{"formula": "CoTiB", "sg": "P6̄2m", "xc": "r²SCAN", "maximum ρλ over the transport axes [×10⁻¹⁶ Ω m²]": 136}
{"formula": "Ba2Au4In2Ga", "sg": "I4/mmm", "xc": "r²SCAN", "maximum ρλ over the transport axes [×10⁻¹⁶ Ω m²]": 17.7}
{"formula": "SnPtRh₂", "sg": "P4/mmm", "xc": "r²SCAN", "maximum ρλ over the transport axes [×10⁻¹⁶ Ω m²]": 10.3}
{"formula": "Y2MgRu", "sg": "Pnma", "xc": "r²SCAN", "maximum ρλ over the transport axes [×10⁻¹⁶ Ω m²]": 38.7}
{"formula": "Sc8Pd2Pt", "sg": "C2/m", "xc": "r²SCAN", "maximum ρλ over the transport axes [×10⁻¹⁶ Ω m²]": 68.5, "current spin polarisation P [%]": 13}
{"formula": "In₂Ti₃Hf₃", "sg": "Immm", "xc": "r²SCAN", "maximum ρλ over the transport axes [×10⁻¹⁶ Ω m²]": 33.6}
{"formula": "SnIn₂Mg₆", "sg": "P4₂/mnm", "xc": "r²SCAN", "maximum ρλ over the transport axes [×10⁻¹⁶ Ω m²]": 12.9}
{"formula": "AgPd₃La₃", "sg": "C2/m", "xc": "r²SCAN", "maximum ρλ over the transport axes [×10⁻¹⁶ Ω m²]": 28.5}